First-principles data

At the r²SCAN level, the (010) surface of GdRu2B2 (Fddd) (8.9 Å film) shows a work function of 4.06 eV.
According to GGA-PBEsol, the (001) surface of silver telluride (Ag3Te2) (P-42_1m, No. 113) (film thickness 20.5 Å) has a work function of 4.96 eV.
According to r²SCAN, the (11-20) surface of vanadium zinc aluminum carbide (V4ZnAlC2) (P-6m2, No. 187) (film thickness 7.2 Å) has a work function of 3.72 eV.
According to TASK, the (100) surface of copper nickel oxide (CuNiO2) (C2/m, No. 12) (film thickness 9.7 Å) (remark: doubtful) has a work function of 4.15 eV.
At the r2SCAN+rVV10 level, the (001) surface of CaNi4Si6 (I-42m) (8.4 Å film) shows a work function of 4.61 eV.
At the GGA-PBEsol level, a neutral Nb vacancy in a sheet of MnNb2S6 (27-atom cell) (remark: not the ground state) shows a work function of 5.56 eV.
At the SG4 level, the (11-20) surface of intermetallic Mg4IrPtAl2 (P-6m2, No. 187) (film thickness 8.6 Å) shows a work function of 4.14 eV.
According to r²SCAN, a neutral S vacancy in a sheet of Hf3SSe2Te3 (36-atom cell) (remark: doubtful) has a work function of 4.58 eV.
At the GGA-PBEsol level, I substituting for Te (site 1 of 3) in a sheet of Ta2Te3 (1 in 18) (remark: doubtful) shows a work function of 4.29 eV.
At the GGA-PBEsol level, the (100) surface of intermetallic Fe3Ir8 (C2/m, No. 12) (film thickness 4.1 Å) shows a work function of 5.30 eV.
At the HSE level, the (100) surface of Au2Al (Pnma) (10.2 Å film) shows a work function of 4.62 eV.
According to r²SCAN, the (11-20) surface of AgCu3Ni2Sn2 (R-3m) (6.4 Å film) has a work function of 4.61 eV.
At the r²SCAN level, a slab model of the (001) surface of Ni3GeSi2 (approximately 8 Å in thickness, {101}-oriented in the parent tetragonal frame, cobalt in place of the outermost nickel) (remark: doubtful) shows a work function of 4.38 eV.
According to HSE, the (100) surface of intermetallic ScHf2Zn9 (C2/m, No. 12) (film thickness 12.5 Å) has a work function of 4.00 eV.
At the GGA-PBEsol level, the (111) surface of nickel (film thickness 14.0 Å) shows a work function of 5.21 eV. In the lab, the (111) surface of Ni (Fm-3m) shows a work function of 5.2 eV ((111) face).
At the GGA-PBEsol level, the (110) surface of Ta2Mo3 (P4/mmm) (6.7 Å film) shows a work function of 4.74 eV.
At the GGA-PBEsol level, a substitutional Al impurity at the Pt site (next to 6 S) in a sheet of Pt3SeS5 (1 out of 9) (remark: doubtful) shows a work function of 6.06 eV.
At the r2SCAN+SOC level, the (11-20) surface of gold antimonide (Au2Sb) (P6_3/mmc, No. 194) (film thickness 10.4 Å) shows a work function of 4.77 eV.
At the r2SCAN+SOC level, the (110) surface of intermetallic YPdAuIn (F-43m, No. 216) (film thickness 7.2 Å) shows a work function of 3.81 eV.
According to GGA-PBEsol, the (0001) surface of FeCo4 (P-3m1) (20.2 Å film) has a work function of 5.12 eV.
According to r2SCAN+D3(BJ), the (001) surface of intermetallic Ti4Nb3 (I4/mmm, No. 139) (film thickness 11.1 Å) has a work function of 3.71 eV.
According to DFT-LDA, the (100) surface of intermetallic PtPd6Au2 (C2/m, No. 12) (film thickness 4.2 Å) has a work function of 5.18 eV.
At the GGA-PBEsol level, a slab model of the (001) surface of intermetallic Co2Ag2Cu (~11 Å thick, indexed on the ordered crystal's axes) shows a work function of 4.50 eV.
At the BLYP level, the (110) surface of intermetallic FePd2Au (P4/mmm, No. 123) (film thickness 3.9 Å) shows a work function of 4.47 eV.